- monoclinic Ga2V2O7 [C2/m], (010) surface plane, film thickness 4.3 Å: HISS (remark: doubtful) electron affinity χ 4.2 eV
- tetragonal MnPd3Al4 [P4/mmm]: PBEsol+DMFT calculated band-gap energy 0.0 eV
- tetragonal Ir3Zn [I4/mmm], Cd on the Zn site, 1 of 8 replaced: PBEsol mean density of states in a window of roughly ±0.4 eV centred on EF 0.638 states/eV per atom
- monoclinic W4ReS9Te [Cm]: mBEEF (remark: doubtful: it includes the strain energy of another functional's geometry) formation energy per atom -0.6 eV per atom
- monoclinic Ag2GeTe3 [Cc], Si on the Ge site, 1 of 6 replaced: MACE-MPA-0+D3(BJ) (machine-learned potential) substitution energy 0.0 eV
- orthorhombic ScCuSnS3 [Cmc21]: r2SCAN a-axis length 3.803 Å, lattice constant b 13.06 Å, lattice parameter c 9.856 Å
- orthorhombic W2CoPt4Cu [Pmmm], Au on the Cu site, 1 of 4 replaced: optB88-vdW mean density of states in a window of roughly ±0.4 eV centred on EF 1.251 states/eV per atom, net μ_spin per cell 0.008 μ_B, highest spin magnetic moment among all atomic sites 1.322 μ_B
- CaYRhPd [F-43m], neutral Pd vacancy, 32-atom cell, from the pure elements: vdW-DF2 (remark: doubtful: it includes the strain energy of another functional's geometry) E_f 1.4 eV
- monoclinic ZrV6Sn4 [C2/m], neutral Sn vacancy (12-fold site), 33-atom simulation cell: PBEsol (remark: doubtful: it relaxed to a cell whose proportions differ from the given one's by over 8%) mean density of states in a window of roughly ±0.4 eV centred on EF 0.782 states/eV per atom
- monoclinic Sc5SnTe5 [C2/m], (010) surface plane, film thickness 8.7 Å: HSE06 work function 3.7 eV
- gamma-Ti3O5 [C2/c], B on the O site (site 1 of 3), 1 of 20 replaced: PBEsol substitution energy 6.5 eV
- monoclinic Ni2GaS3 [Cc], neutral S antisite on the Ni site (site 1 of 2), 36-atom simulation cell: PBEsol mean density of states in a window of roughly ±0.4 eV centred on EF 0.670 states/eV per atom
- monoclinic PdNi [C2/m], (001) surface plane, film thickness 13.0 Å: WC net spin moment 0.5 Bohr magnetons per atom
- hexagonal Ta4C2SbAs [P-6m2]: PBEsol formation energy per atom -0.5 eV per atom
- TiIr2RhAl4 [R-3m], (11-20) surface, 8.5 Å film: HISS (remark: not the ground state; doubtful) highest spin magnetic moment among all atomic sites 0.863 μ_B
- tetragonal Cs2InCl5 [I4mm]: SG4 (remark: doubtful) harmonic mean of the directional hole effective masses 3.013 m₀